Computed values

Task: estimate the DFT (PBE) result for FeCo2Ni [Cmmm] (-1.5% biaxial strain in the (001) plane).
Answer: volume 11 Å³/atom

Q: What does DFT-LDA give for GaAlSb2 [P3m1]?
A: The lowest q = 0 optical phonon frequency ν_opt (minus sign if imaginary) is 42.37 cm⁻¹.

Q: What does DFT (r2SCAN) give for monoclinic ordered Sc₀.₅Al₀.₅N [C2/m]?
A: The a is 15.76 angstrom, the b is 3.033 angstrom, the cell parameter along the c axis is 5.286 angstrom, the calculated density is 4.173 g/cm3, the average nearest-neighbour interatomic distance is 2.106 angstrom and the conventional-cell β is 109.2 °.

Q: What does DFT (PBEsol) give for cubic Fe₃S₄ (iron(II,III) sulfide) [Fd3̄m]?
A: The net magnetization is 0.3 μB/atom.

Q: What does rev-vdW-DF2 give for orthorhombic LuSBr [Pmmn]?
A: The calculated density is 5.742 g/cm3, the average nearest-neighbour interatomic distance is 2.690 angstrom, the a is 3.931 angstrom, the b is 5.270 angstrom, the cell parameter along the c axis is 8.010 angstrom and the mean distance between the lutetium site and the 6 closest atoms is 2.698 angstrom.
In experiments on LuSBr (Pmmn), the density is 5.67 g/cm³ (FeOCl type, X-ray density).

Q: What does PET-OMat-S (machine-learned potential) give for orthorhombic ordered Ta₀.₅Nb₀.₅Bi [Imm2]?
A: The lowest q = 0 optical phonon frequency ν_opt (minus sign if imaginary) is 73.91 cm⁻¹.

Q: What does DFT (PBE) give for zinc-blende aluminum nitride?
A: The one-third of the trace of the high-frequency dielectric tensor is 4.635, the mean long-wavelength refractive index is 2.153 and the refractive index difference n_e − n_o is 0.000.
Experiment gives it an electronic permittivity of 4.2 (zinc blende). Experiment gives AlN (P63mc) a refractive index of 2.1.

Task: estimate the DFT (r2SCAN) result for Cu2GaScO4 [P-3m1].
Answer: arithmetic mean of the Voigt and Reuss shear moduli 54.18 GPa, polycrystalline Young's modulus (Hill) 145.9 GPa, elastic tensor component C11 227.3 GPa, elastic tensor component C12 84.97 GPa and elastic tensor component C13 107.4 GPa

Q: What does DFT (PBEsol) give for 2H-aluminum phosphide ([112̄0], [0001] shear strain component = +1.12%) (remark: without LO-TO splitting)?
A: The maximum zone-center phonon frequency (no LO-TO splitting) is 433 cm⁻¹.

Task: estimate the DFT (PBEsol) result for La2TaAsO8 [Cm] (-3% biaxial strain in the (001) plane, other dimensions held).
Answer: average nearest-neighbour interatomic distance 1.943 angstrom, smallest first-neighbour distance of oxygen 1.768 angstrom and maximum first-shell bond length around oxygen 1.967 angstrom

Q: What does DFT (PBEsol) give for rhombohedral ordered Zr₀.₅Ti₀.₅Se₂ [R3̄m]?
A: The near-Fermi-level density of states (DOS, window half-width ≈ 0.2 eV) is 0.518 states/eV per atom.

Q: What does DFT (PBEsol) give for tetragonal CdCl₂ (cadmium chloride) [P4₂/mnm]?
A: The ΔH_f is -1.1 eV atom⁻¹.
As measured, CdCl2 (trigonal, R-3m) has a formation enthalpy of -392 kJ/mol, or -1.35 eV/atom.

Task: estimate the DFT (PBE) result for Cd8SSe7 [Pm].
Answer: conduction-band effective mass 0.08 mₑ

Q: What does vdW-DF2 give for trigonal YScInN₃ [P3m1] ([112̄0], [11̄00] shear strain component = +4.5%)?
A: The E_strain is 8.598 meV per atom and the τ_shear is 4.357 GPa.

Task: estimate the EAM (force field) result for WTaAl10 [P312] (remark: without LO-TO splitting).
Answer: maximum zone-center phonon frequency (no LO-TO splitting) 285 cm⁻¹

Task: estimate the DFT (PBE) result for trigonal ordered Sn₀.₂₅Ge₀.₇₅ [P3m1].
Answer: volume 27 Å³/atom